formula, space group, theory, result
BaCaSc₂F₁₀, "I4/mmm, no. 139", DFT-r2SCAN, rms vibrational amplitude of fluorine in the c direction at 298 K 0.101 Å; rms vibrational amplitude of fluorine in a direction perpendicular to c at 298 K 0.101 Å
Ba2GeS3F2, Pnma, DFT-r2SCAN, rms displacement of Ba along the a axis at 298 K 0.092 Å; square root of the b-axis mean-square displacement of Ba at 298 K 0.097 Å; rms vibrational amplitude of barium in the c direction at 298 K 0.098 Å; rms displacement of Ge along the a axis at 298 K 0.093 Å; square root of the b-axis mean-square displacement of Ge at 298 K 0.088 Å; rms vibrational amplitude of germanium in the c direction at 298 K 0.102 Å
Sm(SeO₃)Cl, "Pnma, no. 62", DFT-r2SCAN, rms displacement of Cl along the a axis at 298 K 0.137 Å; square root of the b-axis mean-square displacement of Cl at 298 K 0.219 Å; rms vibrational amplitude of chlorine in the c direction at 298 K 0.128 Å; rms displacement of O along the a axis at 298 K 0.147 Å; square root of the b-axis mean-square displacement of O at 298 K 0.118 Å; rms vibrational amplitude of oxygen in the c direction at 298 K 0.134 Å
C2H5N3OS, P21/c, r2SCAN+rVV10, rms displacement of S along the a axis at 298 K 0.139 Å; square root of the b-axis mean-square displacement of S at 298 K 0.175 Å; rms vibrational amplitude of sulfur in the c direction at 298 K 0.196 Å
Cd2P2Se6, R-3, r2SCAN+rVV10, rms vibrational amplitude of cadmium in the c direction at 298 K 0.201 Å; rms vibrational amplitude of cadmium in a direction perpendicular to c at 298 K 0.125 Å; rms vibrational amplitude of phosphorus in the c direction at 298 K 0.139 Å; rms vibrational amplitude of phosphorus in a direction perpendicular to c at 298 K 0.094 Å; rms vibrational amplitude of selenium in the c direction at 298 K 0.152 Å; rms vibrational amplitude of selenium in a direction perpendicular to c at 298 K 0.116 Å
Rb₂CuCl₃, "Pnma, no. 62", r2SCAN+rVV10, rms displacement of Cl along the a axis at 298 K 0.138 Å; square root of the b-axis mean-square displacement of Cl at 298 K 0.150 Å; rms vibrational amplitude of chlorine in the c direction at 298 K 0.141 Å
BP, "R3̄m, no. 166", DFT-r2SCAN, rms vibrational amplitude of boron in the c direction at 298 K 0.062 Å; rms vibrational amplitude of boron in a direction perpendicular to c at 298 K 0.061 Å; rms vibrational amplitude of phosphorus in the c direction at 298 K 0.053 Å; rms vibrational amplitude of phosphorus in a direction perpendicular to c at 298 K 0.053 Å
BaCe₂O₄, "Pnma, no. 62", r2SCAN+U, rms displacement of O along the a axis at 298 K 0.105 Å; square root of the b-axis mean-square displacement of O at 298 K 0.089 Å; rms vibrational amplitude of oxygen in the c direction at 298 K 0.099 Å